{"compound": "InGaAl2P4", "space_group": "I-42m", "system": "(100) surface, 13.9 Å film", "method": "mTASK", "ionization potential (IP) [eV]": 5.64}